formula, symmetry, method, result
tetragonal AgZnIn4, "P4/mmm, no. 123", DFT-r2SCAN, reflectance (450 nm) 82 %; reflectance (550 nm) 85 %; reflectance (633 nm) 86 %; reflectance (650 nm) 86 %
BaCrC, P4/nmm, r2SCAN+rVV10, net magnetic moment 0.00 μB/atom
monoclinic C14H16N6O2, "Cc, no. 9", r2SCAN+rVV10, electron mass (at 5° from c) 11 m_e; electron mass (along b) 32 m_e
C32H26N2, P-1, r2SCAN+rVV10, volume 9.3 Å³/atom
La6Sb3P2Se, C2/m, r2SCAN+rVV10, width of hyperbolic range 0.00 eV; mean interband ε2 from 800 to 2500 nm 2.6
C9H16BNS, Cc, r2SCAN+rVV10, electron mass (at 3° from the normal to the ab plane) 2.3 m_e; electron mass (at 3° from a) 8.7 m_e
monoclinic SrInAl, "C2/m, no. 12", DFT-r2SCAN, absorption of a small sphere in water (400 to 700 nm) 11 μm²/μm³; absorption of a small sphere in water (700 to 1350 nm) 3.8 μm²/μm³
CsMg2P3O10, Pbcn, DFT-r2SCAN, distance to the next valence band 0.00 eV
monoclinic Ag2Al2GeO6, "C2/m, no. 12", r2SCAN shifted to the HSE06 gap, refractive index at long wavelengths 1.92; electronic permittivity 3.69; refractive index at 589 nm 1.96; birefringence at long wavelengths 0.010; birefringence at 589 nm 0.010; Abbe number 32
hexagonal Sr3Si5, "P-62m, no. 189", DFT-r2SCAN, nearest neighbours (Si–Si) 2.37 Å; nearest neighbours (Sr–Si) 3.29 Å
orthorhombic La2Ga3Al5, "Ibam, no. 72", DFT-r2SCAN, bulk modulus 75 GPa
orthorhombic RbTlPdCl4, "Pmmm, no. 47", r2SCAN+rVV10, mean electron effective mass 1.10 m_e